Within HSEsol, Ba2Au in I4/mmm is found to have a density of states within about 0.4 eV of the Fermi level of 0.755 states/eV per atom.